First-principles data

Q: What does r²SCAN give for a neutral vacant yttrium site (VY) in AuCu3-type YTl₃ (space group Pm-3m) (32-atom supercell, Tl-rich conditions)?
A: The ΔE_f is 0.88 eV.

Task: estimate the r²SCAN result for a neutral Rb vacancy in CsRbAg2HfSe4 (space group P2) (36-atom cell, from the pure elements).
Answer: ΔE_f 3.26 eV

Q: What does MS0 give for a neutral boron interstitial (Bᵢ) in Hf₂V₃Co (space group R-3m) (24-atom supercell, referenced to the pure elements) (remark: doubtful: it includes the strain energy of another functional's geometry)?
A: The ΔE_f is 0.33 eV.

Q: What does r²SCAN give for a neutral vacant gold site (VAu) (4-fold site) in AuTeSe (space group P2/c) (24-atom supercell, referenced to the pure elements)?
A: The ΔE_f is 1.07 eV.

Task: estimate the PET-MAD-S 1.6 (machine-learned potential) result for a neutral W-on-Ta antisite in Ta3W5 (space group Im-3m) (32-atom cell, W-rich).
Answer: ΔE_f -0.12 eV

Task: estimate the SevenNet-0+D3(BJ) (machine-learned potential) result for a neutral vacant indium site (VIn) (site 3 of 4) in ScIn₄AlN₆ (space group C2) (36-atom supercell, referenced to the pure elements).
Answer: ΔE_f 6.48 eV

Q: What does HSE06 give for a neutral Pd-on-Sb antisite in PdPtSb2 (space group P-3m1) (36-atom cell, from the pure elements) (remark: doubtful: it includes the strain energy of another functional's geometry)?
A: The ΔE_f is 0.99 eV.

Task: estimate the mBEEF result for a neutral vacant iridium site (Va_Ir) in V₆IrAl (space group Pm-3) (32-atom supercell, referenced to the pure elements).
Answer: ΔE_f 5.70 eV

Task: estimate the HSE06 result for a neutral carbon interstitial (Cᵢ) in La₂ZnSi (space group P2₁/m) (32-atom supercell, referenced to the pure elements) (remark: doubtful: it includes the strain energy of another functional's geometry).
Answer: ΔE_f 0.70 eV

Q: What does PBEsol give for a neutral vacant indium site (VIn) in InGa₃AlP₅ (space group P1) (40-atom supercell, referenced to the pure elements)?
A: The ΔE_f is 3.76 eV.

Task: estimate the r²SCAN result for a neutral native phosphorus interstitial (Pᵢ) in La₅PSe₄ (space group I4/mmm) (30-atom supercell, referenced to the pure elements).
Answer: ΔE_f 1.13 eV

Task: estimate the HSE06 result for a neutral hydrogen interstitial (Hᵢ) in Co₅Se₈ (space group I-4m2) (26-atom supercell, Se-rich conditions) (remark: doubtful: it includes the strain energy of another functional's geometry).
Answer: ΔE_f -0.10 eV

Task: estimate the TM result for a neutral vacant nitrogen site (VN) (site 2 of 6) in InGa₂Al₅N₈ (space group Pmm2) (32-atom supercell, referenced to the pure elements) (remark: doubtful: it includes the strain energy of another functional's geometry).
Answer: ΔE_f 4.31 eV

Q: What does PET-OMat-S (machine-learned potential) give for a neutral vacant sulfur site (VS) in Y₆SiTe₃S₂ (space group C2/m) (36-atom supercell, referenced to the pure elements)?
A: The ΔE_f is 4.53 eV.

Task: estimate the r²SCAN result for a neutral V-on-Ni antisite (next to 2 Ni, 4 V and 6 Zr) in ZrVNi (space group Amm2) (36-atom cell, from the pure elements).
Answer: ΔE_f 0.71 eV

Q: What does r²SCAN give for a neutral H interstitial in NiCu6Zn (space group P4/mmm) (32-atom cell, from the pure elements)?
A: The ΔE_f is 0.32 eV.